DFT results

Task: estimate the r²SCAN result for the Cd_Au defect in NbAu2 in P6/mmm, hexagonal (1 in every 18 substituted).
Answer: density of states within about 0.4 eV of the Fermi energy 0.423 states/eV per atom

Q: What does r²SCAN give for the neutral V_Se defect in CoSe in P-3m1, trigonal (36-atom host supercell) (remark: doubtful)?
A: The near-EF spin polarization is -22.73 % and the largest on-site spin moment is 2.135 μB.